First-principles data

TiAg3 (P4/nmm) by DFT-r2SCAN => root mean square Fermi velocity 7.59 10⁵ m/s, ωp (E ∥ a) 5.55 eV, b-axis plasma energy ħω_p 5.55 eV, Drude plasma frequency for E ∥ c 4.59 eV